First-principles data

| formula | system | theory | remark | quadrupole coupling C_Q of ¹⁷O [MHz] |
|---|---|---|---|---|
| InGaZnO₄ in the amorphous state | O atom (bonded to 3 In; 3.29 Å from the defect) at an O vacancy (charge 0; the missing O was bonded to 1 In and 3 Ga; nearest metals Ga at 1.8 Å, Ga at 2.3 Å, Ga at 2.3 Å, In at 2.4 Å and Ga at 3.6 Å) | LAK on r2SCAN geometries | such values missed their lab check; a learned potential made the glass; it may ionize in a larger cell | 3.85 |